Calculated properties

InGaZnO₄ in the amorphous phase, O atom (bonded to 1 Ga and 2 Zn; 3.58 Å from the defect) at interstitial H (charge +1; as a hydroxyl; nearest metals Zn at 2.3 Å, Zn at 2.5 Å, In at 2.5 Å, In at 2.6 Å and In at 2.8 Å) by LAK on r²SCAN geometries (remark: such values missed their lab check; a learned potential made the glass) → oxygen-17 quadrupolar coupling C_Q 4.22 MHz
amorphous In-Ga-Zn oxide (In:Ga:Zn = 1:1:2), O atom (bonded to 2 Ga and 1 Zn; 2.57 Å from the defect) at an O vacancy holding one H (charge -1; as H on metal; the missing O was bonded to 1 Ga and 2 Zn; nearest metals Ga at 1.8 Å, Zn at 2.0 Å, Zn at 2.6 Å, Zn at 3.2 Å and Zn at 3.7 Å) by HSE06 on r²SCAN geometries (remark: such values missed their lab check; a learned potential made the glass; it may ionize in a larger cell; metals trap two of the electrons, and in HSE06 such forms are almost never as stable as charge +1; includes a lasting rearrangement of the glass) → oxygen-17 quadrupolar coupling C_Q 5.68 MHz